Calculated properties

According to a learned potential, on slabs that it relaxed and DFT didn't, ZrSnTe in P4/nmm (face: (0 0 1)) has an average surface energy of the equilibrium crystal shape from slabs relaxed with a machine-learned potential rather than DFT of 0.87 J/m2, a fractional contribution of the dominant facet family to the Wulff surface area, using MLFF-relaxed rather than DFT-relaxed slabs of 44 %, a flatness of the equilibrium crystal shape from slabs relaxed with a machine-learning potential rather than DFT of 1.54, an elongation of the Wulff polyhedron based on surface slabs relaxed by a machine-learned force field instead of DFT of 1, a sphericity of the equilibrium crystal shape from slabs relaxed with a machine-learning potential rather than DFT of 0.89 and a relative area of the {001} form in the equilibrium morphology (slabs optimised with a machine-learning force field, not by DFT) of 37 %. According to a learned potential, on slabs that it relaxed and DFT didn't, CsFeF4 in P4/mmm has an average surface energy of the equilibrium crystal shape from slabs relaxed with a machine-learned potential rather than DFT of 0.39 J/m2, a fractional contribution of the dominant facet family to the Wulff surface area, using MLFF-relaxed rather than DFT-relaxed slabs of 33 %, a flatness of the equilibrium crystal shape from slabs relaxed with a machine-learning potential rather than DFT of 1.53, an elongation of the Wulff polyhedron based on surface slabs relaxed by a machine-learned force field instead of DFT of 1 and a sphericity of the equilibrium crystal shape from slabs relaxed with a machine-learning potential rather than DFT of 0.90. According to a learned potential, on slabs that it relaxed and DFT didn't, La2SF4 in R-3m has an average surface energy of the equilibrium crystal shape from slabs relaxed with a machine-learned potential rather than DFT of 0.82 J/m2, a fractional contribution of the dominant facet family to the Wulff surface area, using MLFF-relaxed rather than DFT-relaxed slabs of 45 %, a flatness of the equilibrium crystal shape from slabs relaxed with a machine-learning potential rather than DFT of 1, an elongation of the Wulff polyhedron based on surface slabs relaxed by a machine-learned force field instead of DFT of 1.07 and a sphericity of the equilibrium crystal shape from slabs relaxed with a machine-learning potential rather than DFT of 0.93. At the a learned potential, on slabs that it relaxed and DFT didn't level, LaScSb in I4/mmm (face: (0 0 1)) shows an average surface energy of the equilibrium crystal shape from slabs relaxed with a machine-learned potential rather than DFT of 1.09 J/m2, a fractional contribution of the dominant facet family to the Wulff surface area, using MLFF-relaxed rather than DFT-relaxed slabs of 34 %, a flatness of the equilibrium crystal shape from slabs relaxed with a machine-learning potential rather than DFT of 1.24, an elongation of the Wulff polyhedron based on surface slabs relaxed by a machine-learned force field instead of DFT of 1, a sphericity of the equilibrium crystal shape from slabs relaxed with a machine-learning potential rather than DFT of 0.94 and a relative area of the {001} form in the equilibrium morphology (slabs optimised with a machine-learning force field, not by DFT) of 24 %. At the a learned potential, on slabs that it relaxed and DFT didn't level, bismuth copper oxyselenide (BiCuOSe) in P4/nmm shows an average surface energy of the equilibrium crystal shape from slabs relaxed with a machine-learned potential rather than DFT of 0.70 J/m2, a fractional contribution of the dominant facet family to the Wulff surface area, using MLFF-relaxed rather than DFT-relaxed slabs of 51 %, a flatness of the equilibrium crystal shape from slabs relaxed with a machine-learning potential rather than DFT of 1, an elongation of the Wulff polyhedron based on surface slabs relaxed by a machine-learned force field instead of DFT of 1.01 and a sphericity of the equilibrium crystal shape from slabs relaxed with a machine-learning potential rather than DFT of 0.94. At the a learned potential, on slabs that it relaxed and DFT didn't level, wurtzite ZnO in P63mc shows an average surface energy of the equilibrium crystal shape from slabs relaxed with a machine-learned potential rather than DFT of 1.49 J/m2, a fractional contribution of the dominant facet family to the Wulff surface area, using MLFF-relaxed rather than DFT-relaxed slabs of 35 %, a flatness of the equilibrium crystal shape from slabs relaxed with a machine-learning potential rather than DFT of 1, an elongation of the Wulff polyhedron based on surface slabs relaxed by a machine-learned force field instead of DFT of 1.62 and a sphericity of the equilibrium crystal shape from slabs relaxed with a machine-learning potential rather than DFT of 0.93. According to a learned potential, on slabs that it relaxed and DFT didn't, Nd2AlO3N in I4mm has an average surface energy of the equilibrium crystal shape from slabs relaxed with a machine-learned potential rather than DFT of 1.75 J/m2, a fractional contribution of the dominant facet family to the Wulff surface area, using MLFF-relaxed rather than DFT-relaxed slabs of 30 %, a flatness of the equilibrium crystal shape from slabs relaxed with a machine-learning potential rather than DFT of 1, an elongation of the Wulff polyhedron based on surface slabs relaxed by a machine-learned force field instead of DFT of 1.11 and a sphericity of the equilibrium crystal shape from slabs relaxed with a machine-learning potential rather than DFT of 0.96. According to a learned potential, on slabs that it relaxed and DFT didn't, Ti2ZnN MAX phase has an average surface energy of the equilibrium crystal shape from slabs relaxed with a machine-learned potential rather than DFT of 2.26 J/m2, a fractional contribution of the dominant facet family to the Wulff surface area, using MLFF-relaxed rather than DFT-relaxed slabs of 42 %, a flatness of the equilibrium crystal shape from slabs relaxed with a machine-learning potential rather than DFT of 1, an elongation of the Wulff polyhedron based on surface slabs relaxed by a machine-learned force field instead of DFT of 1 and a sphericity of the equilibrium crystal shape from slabs relaxed with a machine-learning potential rather than DFT of 0.95. At the a learned potential, on slabs that it relaxed and DFT didn't level, TlHf2AsTe2 in P-3m1 (face: (0 0 1)) shows an average surface energy of the equilibrium crystal shape from slabs relaxed with a machine-learned potential rather than DFT of 0.55 J/m2, a fractional contribution of the dominant facet family to the Wulff surface area, using MLFF-relaxed rather than DFT-relaxed slabs of 34 %, a flatness of the equilibrium crystal shape from slabs relaxed with a machine-learning potential rather than DFT of 1.67, an elongation of the Wulff polyhedron based on surface slabs relaxed by a machine-learned force field instead of DFT of 1, a sphericity of the equilibrium crystal shape from slabs relaxed with a machine-learning potential rather than DFT of 0.86 and a relative area of the {001} form in the equilibrium morphology (slabs optimised with a machine-learning force field, not by DFT) of 34 %. At the a learned potential, on slabs that it relaxed and DFT didn't level, tetragonal erbium phosphate shows an average surface energy of the equilibrium crystal shape from slabs relaxed with a machine-learned potential rather than DFT of 1.09 J/m2, a fractional contribution of the dominant facet family to the Wulff surface area, using MLFF-relaxed rather than DFT-relaxed slabs of 58 %, a flatness of the equilibrium crystal shape from slabs relaxed with a machine-learning potential rather than DFT of 1, an elongation of the Wulff polyhedron based on surface slabs relaxed by a machine-learned force field instead of DFT of 1.69 and a sphericity of the equilibrium crystal shape from slabs relaxed with a machine-learning potential rather than DFT of 0.86. According to a learned potential, on slabs that it relaxed and DFT didn't, neodymium oxycarbonate (Nd2O2(CO3)) in Cmcm has an average surface energy of the equilibrium crystal shape from slabs relaxed with a machine-learned potential rather than DFT of 0.87 J/m2, a fractional contribution of the dominant facet family to the Wulff surface area, using MLFF-relaxed rather than DFT-relaxed slabs of 57 %, a flatness of the equilibrium crystal shape from slabs relaxed with a machine-learning potential rather than DFT of 1.3, an elongation of the Wulff polyhedron based on surface slabs relaxed by a machine-learned force field instead of DFT of 1.27 and a sphericity of the equilibrium crystal shape from slabs relaxed with a machine-learning potential rather than DFT of 0.86. According to a learned potential, on slabs that it relaxed and DFT didn't, EuRu2P2 in I4/mmm (face: (0 0 1)) has an average surface energy of the equilibrium crystal shape from slabs relaxed with a machine-learned potential rather than DFT of 1.57 J/m2, a fractional contribution of the dominant facet family to the Wulff surface area, using MLFF-relaxed rather than DFT-relaxed slabs of 30 %, a flatness of the equilibrium crystal shape from slabs relaxed with a machine-learning potential rather than DFT of 1.75, an elongation of the Wulff polyhedron based on surface slabs relaxed by a machine-learned force field instead of DFT of 1, a sphericity of the equilibrium crystal shape from slabs relaxed with a machine-learning potential rather than DFT of 0.92 and a relative area of the {001} form in the equilibrium morphology (slabs optimised with a machine-learning force field, not by DFT) of 21 %. According to a learned potential, on slabs that it relaxed and DFT didn't, Li3LaP2 in P-3m1 (face: (0 0 1)) has an average surface energy of the equilibrium crystal shape from slabs relaxed with a machine-learned potential rather than DFT of 0.79 J/m2, a fractional contribution of the dominant facet family to the Wulff surface area, using MLFF-relaxed rather than DFT-relaxed slabs of 75 %, a flatness of the equilibrium crystal shape from slabs relaxed with a machine-learning potential rather than DFT of 1.19, an elongation of the Wulff polyhedron based on surface slabs relaxed by a machine-learned force field instead of DFT of 1, a sphericity of the equilibrium crystal shape from slabs relaxed with a machine-learning potential rather than DFT of 0.86 and a relative area of the {001} form in the equilibrium morphology (slabs optimised with a machine-learning force field, not by DFT) of 21 %. At the a learned potential, on slabs that it relaxed and DFT didn't level, CsNdTe4 in P4/nbm (face: (0 0 1)) shows an average surface energy of the equilibrium crystal shape from slabs relaxed with a machine-learned potential rather than DFT of 0.42 J/m2, a fractional contribution of the dominant facet family to the Wulff surface area, using MLFF-relaxed rather than DFT-relaxed slabs of 37 %, a flatness of the equilibrium crystal shape from slabs relaxed with a machine-learning potential rather than DFT of 1.26, an elongation of the Wulff polyhedron based on surface slabs relaxed by a machine-learned force field instead of DFT of 1, a sphericity of the equilibrium crystal shape from slabs relaxed with a machine-learning potential rather than DFT of 0.91 and a relative area of the {001} form in the equilibrium morphology (slabs optimised with a machine-learning force field, not by DFT) of 26 %. At the a learned potential, on slabs that it relaxed and DFT didn't level, Tl3ErTeO6 in R-3c shows an average surface energy of the equilibrium crystal shape from slabs relaxed with a machine-learned potential rather than DFT of 0.34 J/m2, a fractional contribution of the dominant facet family to the Wulff surface area, using MLFF-relaxed rather than DFT-relaxed slabs of 81 %, a flatness of the equilibrium crystal shape from slabs relaxed with a machine-learning potential rather than DFT of 1, an elongation of the Wulff polyhedron based on surface slabs relaxed by a machine-learned force field instead of DFT of 2.51 and a sphericity of the equilibrium crystal shape from slabs relaxed with a machine-learning potential rather than DFT of 0.81. At the a learned potential, on slabs that it relaxed and DFT didn't level, RhSn2 in Cmce shows an average surface energy of the equilibrium crystal shape from slabs relaxed with a machine-learned potential rather than DFT of 1.26 J/m2, a fractional contribution of the dominant facet family to the Wulff surface area, using MLFF-relaxed rather than DFT-relaxed slabs of 29 %, a flatness of the equilibrium crystal shape from slabs relaxed with a machine-learning potential rather than DFT of 1.01, an elongation of the Wulff polyhedron based on surface slabs relaxed by a machine-learned force field instead of DFT of 1.04 and a sphericity of the equilibrium crystal shape from slabs relaxed with a machine-learning potential rather than DFT of 0.96. At the a learned potential, on slabs that it relaxed and DFT didn't level, CuSc2PTe2 in R3m shows an average surface energy of the equilibrium crystal shape from slabs relaxed with a machine-learned potential rather than DFT of 0.55 J/m2, a fractional contribution of the dominant facet family to the Wulff surface area, using MLFF-relaxed rather than DFT-relaxed slabs of 39 %, a flatness of the equilibrium crystal shape from slabs relaxed with a machine-learning potential rather than DFT of 1.33, an elongation of the Wulff polyhedron based on surface slabs relaxed by a machine-learned force field instead of DFT of 1 and a sphericity of the equilibrium crystal shape from slabs relaxed with a machine-learning potential rather than DFT of 0.88. According to a learned potential, on slabs that it relaxed and DFT didn't, rock salt scandium antimonide has an average surface energy of the equilibrium crystal shape from slabs relaxed with a machine-learned potential rather than DFT of 0.75 J/m2, a fractional contribution of the dominant facet family to the Wulff surface area, using MLFF-relaxed rather than DFT-relaxed slabs of 100 %, a flatness of the equilibrium crystal shape from slabs relaxed with a machine-learning potential rather than DFT of 1, an elongation of the Wulff polyhedron based on surface slabs relaxed by a machine-learned force field instead of DFT of 1 and a sphericity of the equilibrium crystal shape from slabs relaxed with a machine-learning potential rather than DFT of 0.81. At the a learned potential, on slabs that it relaxed and DFT didn't level, Gd2CI in R-3m shows an average surface energy of the equilibrium crystal shape from slabs relaxed with a machine-learned potential rather than DFT of 0.79 J/m2, a fractional contribution of the dominant facet family to the Wulff surface area, using MLFF-relaxed rather than DFT-relaxed slabs of 37 %, a flatness of the equilibrium crystal shape from slabs relaxed with a machine-learning potential rather than DFT of 1.86, an elongation of the Wulff polyhedron based on surface slabs relaxed by a machine-learned force field instead of DFT of 1 and a sphericity of the equilibrium crystal shape from slabs relaxed with a machine-learning potential rather than DFT of 0.86. According to a learned potential, on slabs that it relaxed and DFT didn't, Gd3O4Br in R-3m has an average surface energy of the equilibrium crystal shape from slabs relaxed with a machine-learned potential rather than DFT of 0.78 J/m2, a fractional contribution of the dominant facet family to the Wulff surface area, using MLFF-relaxed rather than DFT-relaxed slabs of 49 %, a flatness of the equilibrium crystal shape from slabs relaxed with a machine-learning potential rather than DFT of 1.49, an elongation of the Wulff polyhedron based on surface slabs relaxed by a machine-learned force field instead of DFT of 1 and a sphericity of the equilibrium crystal shape from slabs relaxed with a machine-learning potential rather than DFT of 0.87. According to a learned potential, on slabs that it relaxed and DFT didn't, PrNi2P2 in I4/mmm has an average surface energy of the equilibrium crystal shape from slabs relaxed with a machine-learned potential rather than DFT of 1.44 J/m2, a fractional contribution of the dominant facet family to the Wulff surface area, using MLFF-relaxed rather than DFT-relaxed slabs of 56 %, a flatness of the equilibrium crystal shape from slabs relaxed with a machine-learning potential rather than DFT of 1.34, an elongation of the Wulff polyhedron based on surface slabs relaxed by a machine-learned force field instead of DFT of 1 and a sphericity of the equilibrium crystal shape from slabs relaxed with a machine-learning potential rather than DFT of 0.92. According to a learned potential, on slabs that it relaxed and DFT didn't, Li2O in Fm-3m has an average surface energy of the equilibrium crystal shape from slabs relaxed with a machine-learned potential rather than DFT of 0.68 J/m2, a fractional contribution of the dominant facet family to the Wulff surface area, using MLFF-relaxed rather than DFT-relaxed slabs of 100 %, a flatness of the equilibrium crystal shape from slabs relaxed with a machine-learning potential rather than DFT of 1, an elongation of the Wulff polyhedron based on surface slabs relaxed by a machine-learned force field instead of DFT of 1 and a sphericity of the equilibrium crystal shape from slabs relaxed with a machine-learning potential rather than DFT of 0.85. At the a learned potential, on slabs that it relaxed and DFT didn't level, BaCaF4 in R-3m shows an average surface energy of the equilibrium crystal shape from slabs relaxed with a machine-learned potential rather than DFT of 0.36 J/m2, a fractional contribution of the dominant facet family to the Wulff surface area, using MLFF-relaxed rather than DFT-relaxed slabs of 89 %, a flatness of the equilibrium crystal shape from slabs relaxed with a machine-learning potential rather than DFT of 1, an elongation of the Wulff polyhedron based on surface slabs relaxed by a machine-learned force field instead of DFT of 1.43 and a sphericity of the equilibrium crystal shape from slabs relaxed with a machine-learning potential rather than DFT of 0.82. At the a learned potential, on slabs that it relaxed and DFT didn't level, Ca2MnIrSi2 in P4/nmm shows an average surface energy of the equilibrium crystal shape from slabs relaxed with a machine-learned potential rather than DFT of 1.01 J/m2, a fractional contribution of the dominant facet family to the Wulff surface area, using MLFF-relaxed rather than DFT-relaxed slabs of 44 %, a flatness of the equilibrium crystal shape from slabs relaxed with a machine-learning potential rather than DFT of 1.91, an elongation of the Wulff polyhedron based on surface slabs relaxed by a machine-learned force field instead of DFT of 1 and a sphericity of the equilibrium crystal shape from slabs relaxed with a machine-learning potential rather than DFT of 0.86.